Calculations on the (001) surface of CaSc2O4 in Pnma with r2SCAN+rVV10 yield a valence band maximum below the vacuum level of 6.01 eV.